DFT results

low-density amorphous InGaZnO4 (5.24 g/cm³), O atom (bonded to 2 In and 1 Ga; to 1 In, 1 Ga and 1 Zn without the defect; 3.77 Å from the defect) at interstitial H (charge +1; as a hydroxyl; nearest metals In at 2.6 Å, In at 2.7 Å, Ga at 3.0 Å, Ga at 3.1 Å and Zn at 3.1 Å) by DFT (r2SCAN) (remark: not checked against measurements; a learned potential made the glass; without the cell's charged background, about 0.2 eV higher per unit of positive charge; with the core hole its sign may differ) -> initial-state chemical shift of the O 1s binding energy from its mean in the defect-free film -0.13 eV, initial-state oxygen 1s core-electron binding energy minus that of the same atom without the defect 0.28 eV